Computed values

When the Nb_Hf-N_O associate in monoclinic HfO2 [P21/c, #14] (charge -1, spin 1/2, on the O site with 4 Hf at a mean 2.20 Å, about C1 symmetry, nucleus: Hf with 7 O at 2.05 to 2.25 Å, 3.44 Å from the atom with the most spin) is calculated with DFT-HSE06, the site spin magnetisation (Voronoi-cell integration) is 0.004 electrons and the d contribution to the site's PAW-sphere spin magnetisation is 0.003 electrons.
We ran DFT-HSE06 on the Na_i-N_O associate in alpha-quartz SiO2 (charge -1, spin 1/2, about C1 symmetry, nucleus: Si with 4 O at 1.66 to 1.76 Å, with the most spin) (remark: this charge is never the stable one) and found that its site spin magnetisation (Voronoi-cell integration) is 0.457 electrons, its s contribution to the site's PAW-sphere spin magnetisation is 0.087 electrons, its PAW-sphere p spin population of the atom is 0.101 electrons and its d contribution to the site's PAW-sphere spin magnetisation is 0.026 electrons.
When the Sc_Al-Hf_Al associate in wurtzite AlN (charge -1, spin 1, about Cs symmetry, nucleus: Al with 4 N at 1.87 to 1.92 Å, 4.63 Å from the atom with the most spin) is calculated with DFT-HSE06, the site spin magnetisation (Voronoi-cell integration) is 0.010 electrons, the s contribution to the site's PAW-sphere spin magnetisation is 0.001 electrons, the PAW-sphere p spin population of the atom is 0.001 electrons and the d contribution to the site's PAW-sphere spin magnetisation is 0.002 electrons.
When the Co_Hf defect in hafnon (HfSiO4) (charge +1, spin 3, about C1 symmetry, nucleus: Si with 4 O at 1.59 to 1.67 Å, 3.34 Å from the atom with the most spin) is calculated with DD-PBE0 on HSE06 geometries (remark: a lower, rearranged state exists; the ground state is unsure), the site spin magnetisation (Voronoi-cell integration) is -0.011 electrons.
When the P_Si-F_O associate in sinoite (Si2N2O) (charge -1, spin 1/2, about C1 symmetry, nucleus: Si with 1 O at 1.63 Å and 3 N at 1.70 to 1.73 Å, 4.7 Å from the atom with the most spin) is calculated with PBEsol on HSE06 geometries (remark: this charge is never the stable one), the site spin magnetisation (Voronoi-cell integration) is 0.012 electrons.
When Fe on C's site in C [Fd-3m] (charge -1, spin 1/2, about C3v symmetry, nucleus: Fe with 4 C at 1.75 Å, part of the defect and with the most spin) is calculated with PBEsol on HSE06 geometries, the site spin magnetisation (Voronoi-cell integration) is 0.523 electrons.
When vanadium (V, which isn't a vacancy) on Si's site next to a vacancy of C in 4H-SiC [P63mc] (4H polytype, charge +1, spin 1, on the hexagonal site of C and the hexagonal site of Si, about C3v symmetry, nucleus: V with 3 C at 2.01 to 2.02 Å, part of the defect and with the most spin) is calculated with r2SCAN on HSE06 geometries, the site spin magnetisation (Voronoi-cell integration) is 1.621 electrons.
When the Ag_Si defect in zinc-blende SiGe (an ordered alloy, charge -1, spin 1, about C3v symmetry, nucleus: Si with 4 Ge at 2.39 to 2.41 Å, 3.9 Å from the atom with the most spin, mean of 6 alike) is calculated with DD-PBE0 on HSE06 geometries (remark: the ground state is unsure), the site spin magnetisation (Voronoi-cell integration) is 0.041 electrons.
We ran DFT-HSE06 on Ge on Al's site next to Mg on Al's site in α-Al2O3 [R-3c] (charge +1, spin 1/2, about C1 symmetry, nucleus: Mg with 6 O at 1.93 to 2.11 Å, part of the defect, 2.01 Å from the atom with the most spin) (remark: HSE06, which gave the structure, may spread the hole too far) and found that its site spin magnetisation (Voronoi-cell integration) is 0.001 electrons, its s contribution to the site's PAW-sphere spin magnetisation is -0.001 electrons and its d contribution to the site's PAW-sphere spin magnetisation is 0.001 electrons.
When the Hf_Si-B_Si associate in beta-Si3N4 (charge 0, spin 1/2, about Cs symmetry, nucleus: Si with 4 N at 1.69 to 1.76 Å, 1.76 Å from the atom with the most spin) is calculated with DD-PBE0 on HSE06 geometries, the site spin magnetisation (Voronoi-cell integration) is 0.007 electrons.
We ran DFT-HSE06 on N on P's site next to interstitial H in zinc-blende GaP [F-43m] (charge 0, spin 1/2, about C3v symmetry, nucleus: Ga with 1 H at 2.12 Å and 3 P at 2.33 Å, with the most spin) and found that its site spin magnetisation (Voronoi-cell integration) is 0.316 electrons, its s contribution to the site's PAW-sphere spin magnetisation is 0.075 electrons, its PAW-sphere p spin population of the atom is 0.269 electrons and its d contribution to the site's PAW-sphere spin magnetisation is 0.003 electrons.
When the Sc_Hf-Ga_Hf associate in ZrHfO4 [Pc, #7] (polar orthorhombic phase, Hf and Zr in alternate (001) planes, charge -1, spin 1/2, about C1 symmetry, nucleus: Hf with 7 O at 2.03 to 2.26 Å, 3.75 Å from the atom with the most spin) is calculated with DD-PBE0 on HSE06 geometries (remark: this charge is never the stable one), the site spin magnetisation (Voronoi-cell integration) is -0.001 electrons.
We ran PBEsol on HSE06 geometries on the Sn_Ga-Mn_Ga associate in wurtzite GaN (charge 0, spin 5/2, about C1 symmetry, nucleus: Sn with 4 N at 2.00 to 2.05 Å, part of the defect, 3.24 Å from the atom with the most spin) and found that its site spin magnetisation (Voronoi-cell integration) is 0.018 electrons.
We ran DFT-HSE06 on Si on Y's site next to Zr on Y's site in cubic Y2O3 [Ia-3] (charge +1, spin 1/2, on the Y site with 6 O at a mean 2.28 Å and the Y site with 6 O at a mean 2.28 Å, about C1 symmetry, nucleus: Y with 6 O at 2.21 to 2.66 Å, 3.98 Å from the atom with the most spin) (remark: this charge is never the stable one) and found that its site spin magnetisation (Voronoi-cell integration) is 0.124 electrons, its s contribution to the site's PAW-sphere spin magnetisation is 0.007 electrons, its PAW-sphere p spin population of the atom is 0.023 electrons, its d contribution to the site's PAW-sphere spin magnetisation is 0.047 electrons and its f-projected spin magnetization within the atom's PAW sphere is 0.002 electrons.
When the Ge_La-F_O associate in hexagonal La2O3 (charge +1, spin 1/2, on the O site with 6 La at a mean 2.73 Å, about Cs symmetry, nucleus: La with 7 O at 2.34 to 2.70 Å, 3.48 Å from the atom with the most spin) is calculated with r2SCAN on HSE06 geometries (remark: this charge is never the stable one), the site spin magnetisation (Voronoi-cell integration) is 0.005 electrons.
We ran r2SCAN on HSE06 geometries on the Ga_P defect in zinc-blende InP (charge -1, spin 1/2, about C1 symmetry, nucleus: P with 4 In at 2.56 to 2.57 Å, 4.24 Å from the atom with the most spin) and found that its site spin magnetisation (Voronoi-cell integration) is 0.057 electrons.
When Tc on Ti's site in rutile TiO2 [P42/mnm] (charge 0, spin 3/2, about D2h symmetry, nucleus: Tc with 6 O at 1.99 to 2.00 Å, part of the defect and with the most spin) is calculated with DFT-HSE06, the site spin magnetisation (Voronoi-cell integration) is 2.341 electrons, the s contribution to the site's PAW-sphere spin magnetisation is 0.010 electrons, the PAW-sphere p spin population of the atom is 0.007 electrons, the d contribution to the site's PAW-sphere spin magnetisation is 2.242 electrons and the f-projected spin magnetization within the atom's PAW sphere is 0.002 electrons.
When the Sc_Zr-Nb_Zr associate in baddeleyite (ZrO2) (charge +1, spin 1/2, about C1 symmetry, nucleus: Sc with 7 O at 2.12 to 2.31 Å, part of the defect, 2.2 Å from the atom with the most spin) is calculated with PBEsol on HSE06 geometries (remark: a lower, rearranged state exists), the site spin magnetisation (Voronoi-cell integration) is -0.007 electrons.
When the N_O defect in zircon (ZrSiO4) (charge +2, spin 1/2, about C1 symmetry, nucleus: Si with 4 O at 1.60 to 1.78 Å, 2.58 Å from the atom with the most spin) is calculated with DD-PBE0 on HSE06 geometries (remark: a lower, rearranged state exists), the site spin magnetisation (Voronoi-cell integration) is 0.011 electrons.
We ran PBEsol on HSE06 geometries on the v_As-Be_Ga associate in zinc-blende GaAs [F-43m, #216] (charge +1, spin 1/2, about Cs symmetry, nucleus: Ga with 3 As at 2.40 to 2.41 Å, 4.22 Å from the atom with the most spin, mean of 2 alike) (remark: this charge is never the stable one) and found that its site spin magnetisation (Voronoi-cell integration) is 0.104 electrons.
We ran DD-PBE0 on HSE06 geometries on Sn on Ge's site next to interstitial H in diamond-cubic Ge [Fd-3m] (at the measured lattice, charge 0, spin 1/2, about C3v symmetry, nucleus: Ge with 4 Ge at 2.45 Å, 4.11 Å from the atom with the most spin, mean of 3 alike) (remark: this charge is never the stable one; sensitive to the k-mesh) and found that its site spin magnetisation (Voronoi-cell integration) is 0.021 electrons.
When Au on Si's site next to interstitial Cr in diamond cubic Si [Fd-3m] (charge -1, spin 2, about Cs symmetry, nucleus: Au with 4 Si at 2.32 to 2.48 Å and 1 Cr at 2.59 Å, part of the defect, 2.59 Å from the atom with the most spin) is calculated with DD-PBE0 on HSE06 geometries (remark: sensitive to the k-mesh), the site spin magnetisation (Voronoi-cell integration) is -0.080 electrons.